When a (001)-oriented surface of Al3 V2 [P4132, no. 213] (11.6 Å thin film) is calculated with DFT-r2SCAN, the mean density of states in a window of roughly ±0.2 eV centred on E_F is 0.692 states/eV per atom.
We ran r2SCAN+SOC on a (101)-oriented surface of Ba4 P1 Sn1 [P4/mmm, no. 123] (18.2 Å thin film) and found that its mean density of states in a window of roughly ±0.2 eV centred on E_F is 0.573 states/eV per atom.
We ran DFT-HSE06 on a (11-20)-oriented surface of Bi1 Pt2 Sn1 [P-6m2, no. 187] (4.2 Å thin film) (remark: doubtful) and found that its mean density of states in a window of roughly ±0.2 eV centred on E_F is 0.247 states/eV per atom.
When IrPd5 [P-6m2] is calculated with r2SCAN+SOC, the mean density of states in a window of roughly ±0.2 eV centred on E_F is 1.806 states/eV per atom.
We ran rev-vdW-DF2 on the (110) surface of Rh4PdAl5 [P4/mmm] (4.2 Å film) and found that its mean density of states in a window of roughly ±0.2 eV centred on E_F is 0.620 states/eV per atom.
When the (110) surface of CoAgAl2 [Fm-3m] (8.5 Å film) is calculated with DFT-r2SCAN, the mean density of states in a window of roughly ±0.2 eV centred on E_F is 0.487 states/eV per atom.
When a (100) film of Ag1 Ti1 Zr1 (ca. 9 Å thick, outermost silver exchanged for copper) is calculated with DFT (LDA), the mean density of states in a window of roughly ±0.2 eV centred on E_F is 1.215 states/eV per atom, the near-E_F spin polarization is 7.88 % and the maximum site-projected spin moment is 0.836 μB.
When a (0001) film of Au2 Mg4 Pd1 (film thickness ~15 Å, plane indexed on the ordered lattice, Al replacing the outermost Mg atoms) is calculated with DFT-PBEsol, the mean density of states in a window of roughly ±0.2 eV centred on E_F is 0.304 states/eV per atom.
When a (001)-oriented surface of Ni1 Ta1 [P4/nmm, no. 129] (5.8 Å thin film) is calculated with DFT-HSE06, the mean density of states in a window of roughly ±0.2 eV centred on E_F is 0.921 states/eV per atom.
We ran DFT-HSE06 on a (110)-oriented surface of Al4 Cu1 Ir3 [P4/mmm, no. 123] (8.4 Å thin film) (remark: doubtful) and found that its mean density of states in a window of roughly ±0.2 eV centred on E_F is 0.298 states/eV per atom.
When a (001)-oriented surface of Au5 Cu6 Pt1 [Immm, no. 71] (11.8 Å thin film) is calculated with r2SCAN+SOC (remark: doubtful), the mean density of states in a window of roughly ±0.2 eV centred on E_F is 0.300 states/eV per atom.
We ran r2SCAN+SOC on a (001)-oriented surface of Mo1 Rh1 Ti3 [Cmcm, no. 63] (8.8 Å thin film) and found that its mean density of states in a window of roughly ±0.2 eV centred on E_F is 0.851 states/eV per atom.